VCo4Ge2 (space group R-3m) by DFT-r2SCAN -> plasma frequency 2.41 eV, rms Fermi velocity 2.34 ×10⁵ m/s, resistivity times mean free path 22.5 ×10⁻¹⁶ Ω m², lowest plasma frequency 2.04 eV, highest plasma frequency 2.58 eV, resistivity times mean free path along best axis 20.1 ×10⁻¹⁶ Ω m²
ScPt12Sn3 (space group P4/mmm) by DFT-r2SCAN -> plasma frequency 2.21 eV, rms Fermi velocity 2.71 ×10⁵ m/s, resistivity times mean free path 30.1 ×10⁻¹⁶ Ω m², lowest plasma frequency 1.72 eV, highest plasma frequency 2.41 eV, resistivity times mean free path along best axis 25.8 ×10⁻¹⁶ Ω m²
TiP-type zirconium monophosphide by DFT-r2SCAN -> plasma frequency 3.20 eV, rms Fermi velocity 4.84 ×10⁵ m/s, resistivity times mean free path 25.5 ×10⁻¹⁶ Ω m², lowest plasma frequency 2.52 eV, highest plasma frequency 3.50 eV, resistivity times mean free path along best axis 22.3 ×10⁻¹⁶ Ω m²
CaPt3Si2 (space group C2/m) by DFT-r2SCAN -> plasma frequency 3.25 eV, rms Fermi velocity 4.44 ×10⁵ m/s, resistivity times mean free path 22.3 ×10⁻¹⁶ Ω m², lowest plasma frequency 2.03 eV, highest plasma frequency 3.95 eV, resistivity times mean free path along best axis 15.2 ×10⁻¹⁶ Ω m²
Ag6Au5Sb (space group C2/m) by DFT-r2SCAN -> plasma frequency 5.95 eV, rms Fermi velocity 9.08 ×10⁵ m/s, resistivity times mean free path 13.4 ×10⁻¹⁶ Ω m², lowest plasma frequency 5.83 eV, highest plasma frequency 6.06 eV, resistivity times mean free path along best axis 12.7 ×10⁻¹⁶ Ω m²
SrCa2SnN (space group P4/mmm) by r2SCAN+rVV10 -> plasma frequency 2.90 eV, rms Fermi velocity 3.62 ×10⁵ m/s, resistivity times mean free path 23.6 ×10⁻¹⁶ Ω m², lowest plasma frequency 2.01 eV, highest plasma frequency 3.26 eV, resistivity times mean free path along best axis 18.0 ×10⁻¹⁶ Ω m²
Sr2NiCuGe4 (space group Amm2) by DFT-r2SCAN -> plasma frequency 4.29 eV, rms Fermi velocity 5.94 ×10⁵ m/s, resistivity times mean free path 16.5 ×10⁻¹⁶ Ω m², lowest plasma frequency 3.24 eV, highest plasma frequency 5.09 eV, resistivity times mean free path along best axis 11.7 ×10⁻¹⁶ Ω m²
FeNbTe2 (space group Pmna) by r2SCAN+rVV10 -> plasma frequency 2.01 eV, rms Fermi velocity 3.15 ×10⁵ m/s, resistivity times mean free path 40.0 ×10⁻¹⁶ Ω m², lowest plasma frequency 1.25 eV, highest plasma frequency 2.65 eV, resistivity times mean free path along best axis 23.9 ×10⁻¹⁶ Ω m²
Tl2Mn3Te6 (space group C2/m) by r2SCAN+rVV10 -> plasma frequency 2.84 eV, rms Fermi velocity 4.82 ×10⁵ m/s, resistivity times mean free path 31.5 ×10⁻¹⁶ Ω m², lowest plasma frequency 2.61 eV, highest plasma frequency 3.06 eV, resistivity times mean free path along best axis 28.3 ×10⁻¹⁶ Ω m²
Ti3RhP2 (space group P-4m2) by DFT-r2SCAN -> plasma frequency 2.33 eV, rms Fermi velocity 2.00 ×10⁵ m/s, resistivity times mean free path 19.6 ×10⁻¹⁶ Ω m², lowest plasma frequency 1.81 eV, highest plasma frequency 2.55 eV, resistivity times mean free path along best axis 17.1 ×10⁻¹⁶ Ω m²
Pd (palladium) (space group R-3m) by DFT-r2SCAN -> plasma frequency 6.08 eV, rms Fermi velocity 4.07 ×10⁵ m/s, resistivity times mean free path 6.79 ×10⁻¹⁶ Ω m², lowest plasma frequency 5.34 eV, highest plasma frequency 6.41 eV, resistivity times mean free path along best axis 6.15 ×10⁻¹⁶ Ω m² [lab value: Pd (Fm-3m): plasma energy 6.5 eV (crystalline, Drude fit)]
Y3Pd2In4 (space group P-6) by DFT-r2SCAN -> plasma frequency 3.08 eV, rms Fermi velocity 4.80 ×10⁵ m/s, resistivity times mean free path 25.6 ×10⁻¹⁶ Ω m², lowest plasma frequency 1.82 eV, highest plasma frequency 4.67 eV, resistivity times mean free path along best axis 11.4 ×10⁻¹⁶ Ω m²
Sc3RhCu2 (space group P-3m1) by DFT-r2SCAN -> plasma frequency 4.61 eV, rms Fermi velocity 4.64 ×10⁵ m/s, resistivity times mean free path 11.2 ×10⁻¹⁶ Ω m², lowest plasma frequency 4.34 eV, highest plasma frequency 4.73 eV, resistivity times mean free path along best axis 10.5 ×10⁻¹⁶ Ω m²
Nb6RhSb (space group Pm-3) by DFT-r2SCAN -> plasma frequency 2.76 eV, rms Fermi velocity 2.04 ×10⁵ m/s, resistivity times mean free path 14.7 ×10⁻¹⁶ Ω m², spin polarisation of current -17 %
Ca3Cu2Ge2 (space group Pbcm) by DFT-r2SCAN -> plasma frequency 0.71 eV, rms Fermi velocity 2.44 ×10⁵ m/s, resistivity times mean free path 265 ×10⁻¹⁶ Ω m², lowest plasma frequency 0.39 eV, highest plasma frequency 0.93 eV, resistivity times mean free path along best axis 179 ×10⁻¹⁶ Ω m²
LaNiSi (space group P2_1/c) by DFT-r2SCAN -> plasma frequency 2.56 eV, rms Fermi velocity 2.69 ×10⁵ m/s, resistivity times mean free path 21.9 ×10⁻¹⁶ Ω m², lowest plasma frequency 2.26 eV, highest plasma frequency 2.90 eV, resistivity times mean free path along best axis 17.4 ×10⁻¹⁶ Ω m²